Compound & Case & Theory & Remark & Height of the middle anion above the metals' mean at s = 2.82 Å [Å] & Height of the middle anion above the metals' mean at s = 3.26 Å [Å] & Height of the middle anion above the metals' mean at s = 3.61 Å [Å] & Height of the middle anion above the metals' mean at s = 4 Å [Å] & Height of the middle anion above the metals' mean at s = 4.42 Å [Å] & Height of the middle anion above the metals' mean at s = 4.93 Å [Å] \\
\hline
monolayer In$_2$S$_3$ in the α-In$_2$Se$_3$ structure & at -2% biaxial strain, uniform polarization reversal at fixed lattice, starting with the fourfold metal below and sixfold above, s is the path length over all atoms & r2SCAN+rVV10 & not checked against measurements & 0.00 & -0.06 & -0.14 & -0.23 & -0.30 & -0.35 \\